Computed values

## amorphous InGaZnO4 of low density (5.53 g/cm³), Ga atom (with a share of the trapped electrons; neighbours O at 1.80 and 1.89 Å; nearest metal Ga at 2.46 Å; 3.21 Å from the defect) at interstitial H (charge -1; as a hydroxyl; nearest metals Zn at 2.4 Å, Ga at 2.5 Å, In at 2.5 Å, In at 2.8 Å and Ga at 3.2 Å)
LAK ΔSCF on r2SCAN geometries results
remark: not checked against measurements; a learned potential made the glass; metals trap two of the electrons, and in HSE06 such forms are almost never as stable as charge +1; includes a lasting rearrangement of the glass; without the cell's charged background, about 0.2 eV higher per unit of positive charge
ΔEB(Ga 2p) with respect to the pristine-film Ga average: 0.01 eV